HSE06 run on tetragonal tin selenide (SnSe) (I4/m, tetragonal), +1.6% biaxial strain in the (001) plane, other dimensions held finished: mean nearest-neighbor separation = 2.705 Å, minimum first-shell coordination distance d_min of Se = 2.705 Å, longest Se–neighbour distance in the first coordination sphere = 3.323 Å
HSE06 run on Sc4C3 (I-43d), +1.5% biaxial strain in the (001) plane, other dimensions held finished: mean nearest-neighbor separation = 2.251 Å, minimum first-shell coordination distance d_min of Sc = 2.250 Å, longest Sc–neighbour distance in the first coordination sphere = 2.264 Å
r²SCAN run on rhombohedral Ti2CuAl2 (R3m, rhombohedral), +2% uniaxial strain along [0001], other dimensions held finished: mean nearest-neighbor separation = 2.733 Å, minimum first-shell coordination distance d_min of Al = 2.607 Å, longest Al–neighbour distance in the first coordination sphere = 2.888 Å
PBEsol run on MnSn2 (I4/mcm), spins 120° spiral finished: mean nearest-neighbor separation = 2.732 Å
PBEsol run on cubic In3GaO (Pm-3m, cubic), on the lattice of Y3GaO finished: mean nearest-neighbor separation = 2.513 Å, average distance from the In site to its 2 nearest neighbors = 2.321 Å
r²SCAN run on orthorhombic Ir2Pd2CoNi3Si4 (Fmm2, orthorhombic), +0.75% shear strain between [010] and [100] finished: mean nearest-neighbor separation = 2.303 Å, minimum first-shell coordination distance d_min of Co = 2.236 Å, longest Co–neighbour distance in the first coordination sphere = 2.483 Å
r²SCAN run on rhombohedral ordered Cd0.25Hg0.75S (R3m, rhombohedral), +2.4% uniaxial strain along [11-20], other dimensions held finished: mean nearest-neighbor separation = 2.583 Å, minimum first-shell coordination distance d_min of S = 2.570 Å, longest S–neighbour distance in the first coordination sphere = 2.595 Å
r²SCAN run on tetragonal ZrTiZnGa (I-4m2, tetragonal), -3.6% biaxial strain in the (001) plane, other dimensions held finished: mean nearest-neighbor separation = 2.795 Å, minimum first-shell coordination distance d_min of Ga = 2.795 Å, longest Ga–neighbour distance in the first coordination sphere = 2.848 Å